First-principles data

With scalar-relativistic r2SCAN, we obtain for a single gas-phase pair of neutral Se and Te atoms (lowest unrestricted SCF solution located) a net number of unpaired spins (0.9 Å apart) of 2, a net number of unpaired spins (1 Å apart) of 2, a net number of unpaired spins (1.1 Å apart) of 2, a net number of unpaired spins (1.2 Å apart) of 2, a net number of unpaired spins (1.3 Å apart) of 2 and a net number of unpaired spins (1.4 Å apart) of 2.
Calculations on an isolated pair of neutral Mo and Rh atoms (lowest electronic state found, spin-unrestricted) with scalar-relativistic MP2 (remark: less sure, as one determinant describes the pair poorly; unlike r2SCAN's) yield a net number of unpaired spins (1.8 Å apart) of 1 and a net number of unpaired spins (2 Å apart) of 1.
Calculations on a single gas-phase pair of neutral Cr and Rh atoms (lowest unrestricted SCF solution located) with scalar-relativistic r2SCAN (remark: spin-contaminated, so the true ground state's may differ) yield a net number of unpaired spins (1.8 Å apart) of 3 and a net number of unpaired spins (2 Å apart) of 3.
With scalar-relativistic ωB97M-V, we obtain for a single gas-phase pair of neutral Si and K atoms (lowest unrestricted SCF solution located) (remark: unlike r2SCAN's) a net number of unpaired spins (0.15 Å apart) of 1.
With scalar-relativistic Hartree-Fock, we obtain for a single gas-phase pair of neutral Mn and Bi atoms (lowest unrestricted SCF solution located) (remark: unlike r2SCAN's) a net number of unpaired spins (1.1 Å apart) of 4 and a net number of unpaired spins (1.3 Å apart) of 6.
Calculations on a single gas-phase pair of neutral Al and Ta atoms (lowest unrestricted SCF solution located) with scalar-relativistic r2SCAN yield a net number of unpaired spins (2 Å apart) of 4, a net number of unpaired spins (2.2 Å apart) of 6 and a net number of unpaired spins (2.4 Å apart) of 6.
Calculations on a single gas-phase pair of neutral P and K atoms (lowest unrestricted SCF solution located) with scalar-relativistic CCSD(T) (remark: unlike r2SCAN's) yield a net number of unpaired spins (0.7 Å apart) of 0.00.
With scalar-relativistic Hartree-Fock, we obtain for a single gas-phase pair of neutral O and Cr atoms (lowest unrestricted SCF solution located) (remark: unlike r2SCAN's) a net number of unpaired spins (1.1 Å apart) of 4.
With scalar-relativistic r2SCAN, we obtain for an isolated pair of neutral F and Mn atoms (lowest electronic state found, spin-unrestricted) a net number of unpaired spins (0.45 Å apart) of 0.00, a net number of unpaired spins (0.5 Å apart) of 0.00, a net number of unpaired spins (0.6 Å apart) of 2, a net number of unpaired spins (0.7 Å apart) of 2, a net number of unpaired spins (0.8 Å apart) of 0.00 and a net number of unpaired spins (0.9 Å apart) of 0.00.
With scalar-relativistic r2SCAN, we obtain for an isolated pair of neutral P and Mo atoms (lowest electronic state found, spin-unrestricted) a net number of unpaired spins (0.2 Å apart) of 3, a net number of unpaired spins (0.25 Å apart) of 3, a net number of unpaired spins (0.3 Å apart) of 3, a net number of unpaired spins (0.35 Å apart) of 3, a net number of unpaired spins (0.4 Å apart) of 1 and a net number of unpaired spins (0.45 Å apart) of 1.
With scalar-relativistic Hartree-Fock, we obtain for a single gas-phase pair of neutral Ba and Hf atoms (lowest unrestricted SCF solution located) (remark: unlike r2SCAN's) a net number of unpaired spins (0.45 Å apart) of 2, a net number of unpaired spins (0.6 Å apart) of 2, a net number of unpaired spins (0.7 Å apart) of 2 and a net number of unpaired spins (2.6 Å apart) of 2.
Calculations on an isolated pair of neutral Si and Sr atoms (lowest electronic state found, spin-unrestricted) with scalar-relativistic Hartree-Fock (remark: unlike r2SCAN's) yield a net number of unpaired spins (0.7 Å apart) of 4, a net number of unpaired spins (1 Å apart) of 4 and a net number of unpaired spins (2 Å apart) of 2.
Calculations on an isolated pair of neutral Ru and Rh atoms (lowest electronic state found, spin-unrestricted) with scalar-relativistic MP2 (remark: unlike r2SCAN's) yield a net number of unpaired spins (0.6 Å apart) of 3 and a net number of unpaired spins (0.8 Å apart) of 5.
With scalar-relativistic LDA, we obtain for an isolated pair of neutral Sc and Hf atoms (lowest electronic state found, spin-unrestricted) (remark: unlike r2SCAN's) a net number of unpaired spins (0.9 Å apart) of 1.
Calculations on an isolated pair of neutral Ar and Sc atoms (lowest electronic state found, spin-unrestricted) with scalar-relativistic Hartree-Fock (remark: unlike r2SCAN's) yield a net number of unpaired spins (0.25 Å apart) of 3, a net number of unpaired spins (0.45 Å apart) of 3 and a net number of unpaired spins (1.1 Å apart) of 5.
Calculations on an isolated pair of neutral K and Au atoms (lowest electronic state found, spin-unrestricted) with scalar-relativistic r2SCAN yield a net number of unpaired spins (2.2 Å apart) of 0.00 and a net number of unpaired spins (2.4 Å apart) of 0.00.
Calculations on a single gas-phase pair of neutral Ag and Hf atoms (lowest unrestricted SCF solution located) with scalar-relativistic r2SCAN yield a net number of unpaired spins (0.4 Å apart) of 3, a net number of unpaired spins (0.45 Å apart) of 5, a net number of unpaired spins (0.5 Å apart) of 5, a net number of unpaired spins (0.6 Å apart) of 5, a net number of unpaired spins (0.7 Å apart) of 5 and a net number of unpaired spins (0.8 Å apart) of 3.
Calculations on a single gas-phase pair of neutral As and Rb atoms (lowest unrestricted SCF solution located) with scalar-relativistic r2SCAN yield a net number of unpaired spins (0.7 Å apart) of 0.00, a net number of unpaired spins (0.8 Å apart) of 0.00, a net number of unpaired spins (0.9 Å apart) of 0.00, a net number of unpaired spins (1 Å apart) of 0.00, a net number of unpaired spins (1.1 Å apart) of 0.00 and a net number of unpaired spins (1.2 Å apart) of 0.00.
Calculations on a single gas-phase pair of neutral He and Sc atoms (lowest unrestricted SCF solution located) with scalar-relativistic r2SCAN (remark: spin-contaminated, so the true ground state's may differ) yield a net number of unpaired spins (2 Å apart) of 1, a net number of unpaired spins (2.2 Å apart) of 1, a net number of unpaired spins (2.4 Å apart) of 1, a net number of unpaired spins (2.6 Å apart) of 1, a net number of unpaired spins (2.8 Å apart) of 1 and a net number of unpaired spins (3 Å apart) of 1.
With scalar-relativistic MP2, we obtain for an isolated pair of neutral Nb and Pd atoms (lowest electronic state found, spin-unrestricted) (remark: unlike r2SCAN's) a net number of unpaired spins (0.45 Å apart) of 3.
With scalar-relativistic MP2, we obtain for a single gas-phase pair of neutral Ti and Sr atoms (lowest unrestricted SCF solution located) (remark: less sure, as one determinant describes the pair poorly; unlike r2SCAN's) a net number of unpaired spins (2.4 Å apart) of 2.
With scalar-relativistic r2SCAN, we obtain for a single gas-phase pair of neutral Mo and I atoms (lowest unrestricted SCF solution located) a net number of unpaired spins (2.4 Å apart) of 5.
With scalar-relativistic CCSD(T), we obtain for a single gas-phase pair of neutral Ar and Ba atoms (lowest unrestricted SCF solution located) (remark: unlike r2SCAN's) a net number of unpaired spins (1 Å apart) of 0.00, a net number of unpaired spins (1.2 Å apart) of 2, a net number of unpaired spins (1.3 Å apart) of 2 and a net number of unpaired spins (1.5 Å apart) of 0.00.
With scalar-relativistic CCSD(T), we obtain for a single gas-phase pair of neutral S and Sr atoms (lowest unrestricted SCF solution located) (remark: unlike r2SCAN's) a net number of unpaired spins (1.2 Å apart) of 0.00 and a net number of unpaired spins (1.4 Å apart) of 0.00.